## Tb$_3$Al [Pm$\bar{3}$m], +2% uniaxial strain along [111], other dimensions held
rSCAN results
density of states within about 0.2 eV of the Fermi level: 0.811 states/eV per atom
mean Fermi velocity: 2.177 10⁵ m/s
spin polarisation near the Fermi level: 6.08 %
largest spin moment on one atom: 6.091 μB

## PbHgF$_3$ [R3c], on the lattice of CaHgF3
r2SCAN meta-GGA results
density of states within about 0.2 eV of the Fermi level: 0.495 states/eV per atom

## ZrMoS$_4$ [P$\bar{6}$m2], -0.8% uniaxial strain along [0001]
DFT-LDA results
remark: doubtful
density of states within about 0.2 eV of the Fermi level: 0.201 states/eV per atom

## AlNbC$_2$ [P3m1]
DFT (PBE) results
density of states within about 0.2 eV of the Fermi level: 0.154 states/eV per atom

## Ge$_3$C [P3m1]
GFN1-xTB (tight binding) results
density of states within about 0.2 eV of the Fermi level: 0.075 states/eV per atom
shear modulus (Hill average): 36.50 GPa
Young's modulus (Hill average): 97.01 GPa
elastic constant C11: 136.1 GPa
elastic constant C12: 76.39 GPa
elastic constant C13: 58.55 GPa

## AgCuIn4 [I422]
r2SCAN meta-GGA results
density of states within about 0.2 eV of the Fermi level: 0.393 states/eV per atom

## HfWN$_2$ [P$\bar{6}$m2], -3% uniaxial strain along [1-100]
r2SCAN meta-GGA results
density of states within about 0.2 eV of the Fermi level: 0.338 states/eV per atom
energy relative to the unstrained cell: 8.418 meV/atom
uniaxial stress, positive in tension: -7.790 GPa

## GdRu$_2$Ge$_2$ [I4/mmm], +1% biaxial strain in the (001) plane
LDA+SOC results
density of states within about 0.2 eV of the Fermi level: 0.713 states/eV per atom
largest spin moment on one atom: 6.829 μB

## NbP [P-6m2]
DFT-LDA results
density of states within about 0.2 eV of the Fermi level: 0.263 states/eV per atom
mean Fermi velocity: 3.123 10⁵ m/s

## Ga$_4$O [P$\bar{4}$3m], on the lattice of Ga4N
DFT-LDA results
density of states within about 0.2 eV of the Fermi level: 0.501 states/eV per atom

## LiMo3O4 [Cmmm], at 20 GPa
DFT-LDA results
density of states within about 0.2 eV of the Fermi level: 0.430 states/eV per atom

## HfZrTaNb$_2$N$_5$ [Imm2], +3.6% shear strain between [001] and [100]
DFT (PBE) results
density of states within about 0.2 eV of the Fermi level: 0.385 states/eV per atom
energy relative to the unstrained cell: 9.235 meV/atom
shear stress: 7.558 GPa

## AuAg$_7$InSn [Pm]
r2SCAN meta-GGA results
density of states within about 0.2 eV of the Fermi level: 0.295 states/eV per atom

## SnNbTe4 [P-6m2]
DFT-LDA results
density of states within about 0.2 eV of the Fermi level: 0.887 states/eV per atom

## Pd$_4$GeSi [P$\bar{6}$m2], at 2.5 GPa
AM05 results
density of states within about 0.2 eV of the Fermi level: 0.458 states/eV per atom

## SrSn$_2$Si$_2$ [P$\bar{3}$m1], +1.5% uniaxial strain along [0001]
DFT-LDA results
remark: doubtful
density of states within about 0.2 eV of the Fermi level: 0.265 states/eV per atom

## Mn$_2$CrCo [Pmm2]
SCAN results
density of states within about 0.2 eV of the Fermi level: 1.148 states/eV per atom
mean Fermi velocity: 2.708 10⁵ m/s

## Ta$_3$Te$_2$Se [P$\bar{6}$m2]
DFT (PBE) results
density of states within about 0.2 eV of the Fermi level: 0.777 states/eV per atom

## RbCuMnN$_2$ [P$\bar{4}$m2]
DFT (PBE) results
density of states within about 0.2 eV of the Fermi level: 0.397 states/eV per atom
spin polarisation near the Fermi level: 90.70 %
largest spin moment on one atom: 2.656 μB

## Nb$_4$P$_2$O [P$\bar{6}$m2], at 4 GPa
optB88-vdW results
density of states within about 0.2 eV of the Fermi level: 0.481 states/eV per atom

## SrAuMnAs$_2$ [I$\bar{4}$m2]
LAK results
density of states within about 0.2 eV of the Fermi level: 0.254 states/eV per atom
spin polarisation near the Fermi level: 61.04 %
largest spin moment on one atom: 4.120 μB

## YMo4N5 [P4/mmm]
DFT (PBE) results
density of states within about 0.2 eV of the Fermi level: 0.724 states/eV per atom

## FeCo$_9$ [Amm2]
DFT-LDA results
density of states within about 0.2 eV of the Fermi level: 1.045 states/eV per atom
spin polarisation near the Fermi level: -51.27 %
largest spin moment on one atom: 2.313 μB

## RhCo$_2$ [P$\bar{3}$m1], +2% biaxial strain in the (0001) plane
r2SCAN meta-GGA results
density of states within about 0.2 eV of the Fermi level: 1.053 states/eV per atom
spin polarisation near the Fermi level: -31.34 %
largest spin moment on one atom: 2.055 μB